## monoclinic HfO2 (space group P21/c), Ca on Hf's site next to W on Hf's site, charge -1, spin 1/2, about C1 symmetry, nucleus: O with 1 W at 1.90 Å, 1 Hf at 2.07 Å and 1 Ca at 2.38 Å, 1.9 Å from the atom with the most spin
DD-PBE0 on HSE06 geometries results
remark: the sign means little, as η is near 1
¹⁷O nuclear quadrupole coupling e²Qq/h: -3.07 MHz